{"formula": "CuGaMn", "sg": "P63/mmc", "case": "under biaxial strain of +1.6% in the (11-20) plane", "xc": "DFT-PBEsol", "calculated E_g [eV]": 0.00}
{"formula": "AlW", "sg": "P-6m2", "case": "same cell size and shape as TiAl", "xc": "optB88-vdW", "calculated E_g [eV]": 0.00}
{"formula": "HfMoSe2Te2", "sg": "P-3m1", "xc": "PBEsol+DMFT", "calculated E_g [eV]": 0.00}
{"formula": "ordered Ba0.5Ca0.5Se", "sg": "P63/mmc", "case": "same cell size and shape as BaCaS2", "xc": "DFT (LDA)", "calculated E_g [eV]": 1.32}
{"formula": "AlGa3La", "sg": "I4mm", "xc": "r²SCAN+SOC", "calculated E_g [eV]": 0.00}
{"formula": "zinc(II) selenide (ZnSe)", "sg": "Cm", "expt.": "ZnSe (zincblende, F-43m): band gap 2.7 eV (298 K)", "xc": "WC", "calculated E_g [eV]": 1.37}
{"formula": "RuMo5Al2", "sg": "P-4m2", "xc": "r²SCAN+D3(BJ)+SOC", "calculated E_g [eV]": 0.00}
{"formula": "AgAsCu2Te4", "sg": "Pmn21", "xc": "DFT-HSE06", "calculated E_g [eV]": 0.00}
{"formula": "Mg2RuInGa2", "sg": "C2/m", "xc": "r²SCAN+rVV10", "calculated E_g [eV]": 0.00}
{"formula": "cubic cesium hexabromohafnate", "case": "I4/m starting geometry", "xc": "DFT-HSE06", "calculated E_g [eV]": 4.38}
{"formula": "HfZrO4", "sg": "Pc", "xc": "DFT-r2SCAN", "calculated E_g [eV]": 4.47}
{"formula": "ordered In0.5Al0.5BAs2", "sg": "Pmm2", "xc": "DFT (LDA)", "remark": "doubtful: the gap is so narrow that the bands may be crossed or inverted", "calculated E_g [eV]": 0.10}
{"formula": "BrCsF2", "sg": "R-3m", "xc": "vdW-DF-cx", "calculated E_g [eV]": 2.78}
{"formula": "BaNaO6WY", "sg": "F-43m", "xc": "DFT-HSE06", "calculated E_g [eV]": 3.94}
{"formula": "Ge6O8Si", "sg": "F-43m", "xc": "DFT-r2SCAN", "calculated E_g [eV]": 2.80}
{"formula": "ordered RbCl0.25Br0.75", "sg": "Pm-3m", "case": "under uniaxial strain of +2.4% in the [110] direction, other dimensions fixed", "xc": "PBEsol+D3(BJ)", "calculated E_g [eV]": 4.55}